## Al2GaNP2 in #119
PBEsol results
shear sound speed (polycrystalline): 4.156 km/s
Debye temperature from elastic constants: 543.0 K